formula; case; functional; remark; result
aqueous cleavage of the Si-N bond of Si(SiH3)2(NH2)-NHSiH3 (a cluster model of silicon-rich nitride) by water (helped by H3PO4); 3 further explicit waters, etchant at 1 mol/L, associative path; PBE0-D3(BJ)/SMD//B3LYP-D4; this method missed its lab check; "free energy of the pre-reaction complex with respect to the isolated reactants at 25 °C -6.7 kJ/mol; ΔG of the first intermediate (adduct) vs. separated reactants at 25 °C -11.4 kJ/mol; G(TS2) − G(separated reactants) for H transfer at 25 °C -2.9 kJ/mol; ΔG of the second intermediate vs. separated reactants (adduct, 25 °C) -27.0 kJ/mol; free-energy change at 25 °C on going from the isolated reactants to the third transition state (formation of the Si-O bond) 11.7 kJ/mol; ΔG(INT3, adduct) vs. separated reactants at 25 °C 3.1 kJ/mol"
aqueous oxidation of the Si-As bond of SiH2(OH)-AsH2 (a cluster model of arsenic-doped silicon) by H2O2 with HF; 3 further explicit waters, etchant at 1 mol/L, its parts already together, multistep oxidation; PBE0-D3(BJ)/SMD//B3LYP-D4; this method missed its lab check; "free energy of the pre-reaction complex with respect to the isolated reactants at 25 °C 11.1 kJ/mol; ΔGIM relative to the sum of the isolated reactants (adduct intermediate, T = 25 °C) 69.1 kJ/mol; TS2 Gibbs energy relative to the reactant asymptote, As-O forming, Si-As breaking, O-O breaking, 2 H transfers, 25 °C 70.2 kJ/mol; G_rel of the product complex (25 °C, reference: infinitely separated reactants) -368.0 kJ/mol"
the aqueous cleavage of the Si-O bond of SiF3-OSi(OH)3 (a cluster model of SiO2) by HF2⁻; no further explicit waters, etchant at 1 mol/L, associative path; LC-ωPBE-D3(BJ)/SMD//B3LYP-D4; "this method missed its lab check; with so few waters the separated reactants lie too high, so the etchant seems too reactive"; "free energy of the pre-reaction complex with respect to the isolated reactants at 25 °C -3.4 kJ/mol; Gibbs free energy of the first transition state (Si-F bond formation and H transfer) relative to the separated reactants at 25 °C 9.7 kJ/mol; ΔG of the first intermediate (adduct) vs. separated reactants at 25 °C -25.1 kJ/mol; ΔG_TS2 (Si-F bond forming + H transfer, T = 25 °C, relative to the free reactants) 32.7 kJ/mol; ΔG of the second intermediate vs. separated reactants (adduct, 25 °C) -37.7 kJ/mol; Gibbs free energy change from the isolated reactants to transition state 3 (silicon–oxygen bond scission) at 25 °C -28.8 kJ/mol"
cleavage of the Si(OH)-Si backbond by OH⁻ in water at a corner of the H-capped Si10 cage model of Si(111); 3 further explicit waters, etchant at 1 mol/L, associative path; ωB97M-V/C-PCM//B3LYP-D4; this method missed its lab check; "free energy of the pre-reaction complex with respect to the isolated reactants at 25 °C -20.7 kJ/mol; Gibbs free energy of the first transition state (Si-O bond formation and H transfer) relative to the separated reactants at 25 °C 36.9 kJ/mol; ΔGIM relative to the sum of the isolated reactants (adduct intermediate, T = 25 °C) 0.9 kJ/mol; relative Gibbs free energy of transition state 2 at 25 °C (Si–Si bond cleavage and H transfer, separated reactants taken as zero) 23.7 kJ/mol; G_rel of the product complex (25 °C, reference: infinitely separated reactants) -82.7 kJ/mol"